Simulation summary

DFT (r2SCAN) run on amorphous Ga-Zn oxide (Ga:Zn = 1:1), Ga atom (with a share of the trapped electrons; neighbours O at 1.86, 1.87 and 1.89 Å; H at 1.53 Å; nearest metal Zn at 2.90 Å; 1.53 Å from the defect) at an O vacancy with one H 3.9 Å away (charge -1; as H on metal; the missing O was bonded to 3 Ga; the metals nearest to the vacant site are Ga at 1.3 Å, Ga at 1.5 Å, Zn at 1.8 Å, Zn at 3.2 Å and Zn at 3.3 Å) (remark: such values missed their lab check; a learned potential made the glass; metals trap two of the electrons) finished: NQCC C_Q for Ga-71 = -27.1 MHz, asymmetry parameter of the nuclear quadrupole interaction = 0.37
r2SCAN ΔSCF on r2SCAN+rVV10 geometries run on bare zinc-blende ZnS(110), Si atom (bonded to 3 C and Cl) of intact adsorbed SiMe3Cl, coverage 0.82 per nm² (remark: its lab check passed, but had no case like this) finished: binding energy Eb of the silicon 2p3/2 level with respect to the vacuum level of the surface without adsorbates (calibrated to one measured line) = 106.91 eV
r2SCAN+rVV10 run on SrZrO3 (perovskite, 8 f.u. cell, 1 Sc in place of Zr, 1 F in place of O), lowest arrangement found, stress-free, space group P1 (remark: not checked against measurements) finished: average Sr bond length = 2.663 Å, shortest Sr–ligand distance = 2.502 Å, effective coordination number of Sr = 7.7, max. Sr displacement from ideal site = 0.20 Å, average Zr bond length = 2.094 Å, shortest Zr–ligand distance = 1.972 Å
HSE06 (relaxed in HSE06) + transition-state theory with r2SCAN prefactors run on H interstitial defect in amorphous InGaZnO4, cooling rate = 270 K/ps, 168-atom sample no. 5 (remark: a learned potential made the glass; the activation energy is too high, to judge by measurements) finished: lg(D / cm² s⁻¹) at 100 °C, Fermi level at EC, with trapping at charge -1 = -14.8, lg(D / cm² s⁻¹) at 200 °C, Fermi level at EC, with trapping at charge -1 = -12.0, lg(D / cm² s⁻¹) at 300 °C, Fermi level at EC, with trapping at charge -1 = -10.1, lg(D / cm² s⁻¹) at 400 °C, Fermi level at EC, with trapping at charge -1 = -8.9
HISS run on H_i in a-Sn-Zn-O (Sn:Zn = 2:1), mean over sites, Fermi level at the conduction band minimum, against ½H2 (remark: a learned potential made the glass; not checked against measurements; some of its traps are shallow in r2SCAN, and may ionise in a larger cell) finished: ΔEf (charge -1) = 0.18 eV
DFT (r2SCAN) run on amorphous In-Ga-O with In:Ga = 1:5, O atom (bonded to 3 Ga; 3.65 Å from the defect) at interstitial H (charge +1; as a hydroxyl; nearest metals Ga at 2.4 Å, Ga at 2.5 Å, In at 2.5 Å, Ga at 2.7 Å and Ga at 3.3 Å) (remark: such values missed their lab check; a learned potential made the glass) finished: ¹⁷O QCC (C_Q) = 4.89 MHz, asymmetry parameter of the nuclear quadrupole interaction = 0.30
RPBE ΔSCF on r2SCAN+rVV10 geometries run on adsorbate-free Al(111), C atom (in C5H7O2; bonded to H and 2 C) of the adsorbed product of the step Cu(acac)2 → Cu(acac)* + acac*, coverage 0.91 per nm² (remark: its lab check passed, but had no case like this; the product may have lower forms) finished: EB(C 1s) (EF = 0, calibrated to one experimental line) = 284.26 eV
r2SCAN on r2SCAN+rVV10 geometries run on HfAl2O5 in non-crystalline form, reaction Al-O + H2 → Al-H + H-O of one molecule with one Al-O bond, at one 1.8 Å bond picked for a low transition state, with the attacked Al bonded to 4 O, and the leaving O to 3 Al at angles of 120° and 131° to the bond (remark: barely checked against measurements; a learned potential made the glass; other bonds change too; probably about 0.2 eV too low, to judge by coupled cluster on molecules; the search is unsure in glasses with a metal; includes a lasting rearrangement of the glass) finished: transition-state energy relative to the gas-phase molecule and pristine glass = 0.83 eV
hybrid DFT (HSE06) run on substitutional F on the Te site in freestanding 2H-MoTe2 monolayer (remark: the defect holds the carrier little better than the perfect sheet does; a charge is only barely stable; such values missed their lab check) finished: ε(1-/0) − Ev = 1.44 eV, Ec − ε(1-/0) = 0.13 eV, ε(0/-1) − E_vac = -3.78 eV, ε(2-/1-) − Ev = 1.84 eV, Ec − ε(2-/1-) = -0.27 eV, ε(-1/-2) − E_vac = -3.38 eV
DFT (r2SCAN) run on tantalum nitride (P-62m), (0001) surface plane, ε-phase structure, 17.5 Å slab, relaxed in the 1×1 cell, a cut that shares one atomic plane's atoms between the two sides, with N outermost on one side and Ta and N on the other, on the side cut with Ta and N outermost, for the Ta atom 0.05 Å below the outermost atom (remark: r2SCAN probably overstates the clean faces' magnetism) finished: outward displacement from the ideal bulk position = -0.20 Å, lateral atomic relaxation from the bulk-truncated position = 0.08 Å, QTAIM atomic charge = 1.17 e, d_min(Ta-N) = 1.942 Å, local magnetic moment = 0.01 μB
DFT (r2SCAN) run on amorphous In-Ga-Zn oxide (In:Ga:Zn = 3:1:1), In atom (bonded to 6 O; to 5 O without the defect; 3.29 Å from the defect) at an O vacancy holding one H (charge +1; as H on metal; the missing O was bonded to 2 In and 2 Zn; nearest metals Zn at 1.5 Å, In at 2.2 Å, In at 2.3 Å, Zn at 2.3 Å and Zn at 3.4 Å) (remark: not checked against measurements; a learned potential made the glass; without the cell's charged background, about 0.2 eV higher per unit of positive charge; with the core hole its sign may differ) finished: initial-state contribution to the In 1s binding energy shift from the average over In atoms in the defect-free film = -0.03 eV, In 1s binding energy shift in the initial-state approximation, relative to the same atom without the defect = 0.00 eV
PBEsol on r2SCAN geometries run on molybdenum phosphide (P-6m2), vacancy-assisted platinum migration, on Mo's site, paired with a vacancy of Mo (remark: the same calculation in r2SCAN missed its lab check; a structure wasn't relaxed in its final electronic state; a saddle isn't fully relaxed; an upper bound) finished: diffusion activation energy at constant vacancy concentration = 3.67 eV
DFT (r2SCAN) run on AlN (wurtzite), Ga content 12.5% and Lu content 12.5% of cation sites, stress-free, one quasi-random Al36Ga6Lu6N48 cell, lowest unconstrained path found for polarization reversal in 48 formula units (remark: not checked against measurements) finished: polarization switching barrier = 75.4 meV per formula unit
HSE06 ΔSCF on r2SCAN+rVV10 geometries run on non-crystalline HfO2 carrying 6.7 OH per nm² of surface, surface O atom (bonded to 3 Hf; 3.9 Å below the adsorbate-free surface's top heavy atom) beside reacted WCl6 (split into Cl5W (on Hf and O) and Cl (on Hf)), coverage 0.84 per nm² (remark: its lab check passed, but had no case like this; one small patch, and a learned potential made the glass; other products may be lower) finished: binding energy Eb of the oxygen 1s level with respect to the vacuum level of the surface without adsorbates (calibrated to one measured line) = 534.14 eV, ΔEB(O 1s) relative to the substrate line = -0.21 eV
LAK on r2SCAN geometries run on amorphous In-Ga-Zn-O (In:Ga:Zn = 5:1:3), In atom (bonded to 4 O; to 5 O without the defect; 2.51 Å from the defect) at an O vacancy (charge +2; the missing O was bonded to 3 In and 1 Zn; nearest metals Zn at 2.2 Å, In at 2.4 Å, In at 2.5 Å, In at 2.6 Å and In at 3.0 Å) (remark: such values missed their lab check, which had only other elements; a learned potential made the glass) finished: indium-115 quadrupolar coupling C_Q = -290 MHz
rev-vdW-DF2 run on H2 adsorbed on Ir(111) precovered with 2.5 Me-amd per nm², 1.61 nm² cell, Me-amd: N,N'-dimethylacetamidinate finished: Bader charge on the adsorbate (net) = -0.01 e, work function shift upon adsorption = 0.01 eV, highest harmonic vibrational frequency of the adsorbate = 4218 1/cm
RPBE//rev-vdW-DF2 run on HCO adsorbate on Ru(0001) precovered with acetylacetonate (acac) at an areal density of 2.5 nm⁻², 1.59 nm² cell, acac: acetylacetonate (remark: the same calculation in rev-vdW-DF2 missed its lab check on clean surfaces; an adsorbed state may be short-lived; the clean surface's cell may differ in width) finished: adsorption energy penalty vs. the clean surface (positive = weaker binding) = 0.18 eV
ωB97M-V//ωB97X-D3(BJ) run on oxidative addition RuCl2(CO)2(g) + N2H4(g) → Ru(NH2)2Cl2(CO)2(g) (remark: this method missed its lab check on transition metals' reaction enthalpies) finished: enthalpy of reaction at 298 K = -73.1 kJ mol⁻¹, Gibbs free energy of reaction at 100 °C and 1 bar = -9.2 kJ mol⁻¹, Gibbs free energy of reaction at 200 °C and 1 bar = 7.2 kJ mol⁻¹, Gibbs free energy of reaction at 300 °C and 1 bar = 23.2 kJ mol⁻¹, Gibbs free energy of reaction at 400 °C and 1 bar = 38.7 kJ mol⁻¹
DFT (r2SCAN) run on gallium nitride, silicon atom occupying a gallium lattice site adjacent to a manganese atom occupying a gallium lattice site, charge 0, Cs symmetry, local vibrational mode: the 7th highest of 8, in a phonon gap finished: proportion of the vibrational mode's kinetic energy localised on the silicon of the defect = 0.42, fraction of the mode's kinetic energy on an N atom 1.78 Å from the defect's Si (larger fraction of 2 such atoms) = 0.10, proportion of the vibrational mode's kinetic energy carried by an N neighbour 1.78 Å away from the Si of the defect (lesser share of 2 such neighbours) = 0.10, normalized kinetic energy distribution (KED) weight in the mode for a neighboring N atom 1.79 Å away from the defect's Si = 0.07, normalized kinetic energy distribution (KED) weight in the mode for a neighboring N atom 1.74 Å away from the defect's Si = 0.03, angle between the c axis and the displacement of the defect Si atom = 86 °
r2SCAN ΔSCF on HSE06 geometries run on SiO2 on the polar faces of GaN, Si atom (bonded to 3 O at 1.62 to 1.64 Å and 1 Si at 2.37 Å; 1.4 Å from the defect's centre; 3.5 Å into the amorphous SiO2 from the interface at the Ga face (0001) of GaN) at an O vacancy (charge 0; 2.5 Å into the amorphous SiO2 from the interface at the Ga face (0001) of GaN) in a stack (remark: atoms' shifts narrowly missed their lab check; one small model of the interface; the frozen core made Si's shifts 12% too large in test molecules) finished: Si 2p binding energy shift relative to the average inside the defect-free amorphous SiO2 = -1.24 eV
DFT (r2SCAN) run on cubic boron nitride, silicon atom occupying a boron lattice site adjacent to a sulfur atom occupying a nitrogen lattice site, charge 0, Cs symmetry, atom: the defect's Si, with 3 N, 1 B and 1 S as neighbours (remark: may depend on the cell's size and k-points) finished: on-site force constant along the stiffest axis (all other atoms fixed) = 50.6 eV/Å², second-largest eigenvalue of the single-atom Hessian (all other atoms frozen) = 39.9 eV/Å², on-site force constant along the softest direction (all other atoms fixed) = 36.8 eV/Å²
DFT (r2SCAN) run on Mn on the Co site at the CSL interface between Si-terminated CoSi2(111) and N-terminated TaN(0001) in the WC structure, one solute atom per 0.86 nm², matched at 7:12 surface cells, rotated by 10.9°, TaN strained by -2.2% and -2.2% (remark: this method missed its lab check; an idealized interface, with no sites tried inside the TaN; a lower structure may exist; the clean interface may be only metastable; the conductor would break within itself first; the fracture surfaces are metastable) finished: ΔW_sep per solute atom (Rice-Wang), solute on the CoSi2 fracture surface, negative for embrittlement = 0.64 eV, change in interfacial work of separation ΔW_sep per area, solute on the CoSi2 side after fracture = 0.12 J/m²
optB88-vdW//rev-vdW-DF2 run on the reaction PtO(Cp)* → PtO* + (Cp)* on Pt(111) (remark: the same calculation in rev-vdW-DF2 missed its lab check; an adsorbate's ring lies on the surface, and has nearly left its metal) finished: activation energy from the adsorbed reactant = 0.69 eV
transition-state theory on HSE06-D3(BJ)//r2SCAN+rVV10 run on hydroxylated bixbyite In2O3(111), with 3.4 bridging OH per nm², reaction O-InMe2* + O3 → O-InMe(CH2-OOOH)* (oxidant's insertion; following O-H* + InMe3 → O-InMe2* + CH4; the grafted In is bonded to one O and one OH of the surface), 1.78 nm² cell (remark: not checked against measurements; a higher saddle may lie on the way; a lower path may exist; one determinant describes ozone poorly) finished: common logarithm of the rate constant in s⁻¹ for the adsorbed reactant to cross the barrier at 300 °C = 6.4, common logarithm of the rate constant in s⁻¹ for the adsorbed reactant to cross the barrier at 400 °C = 7.5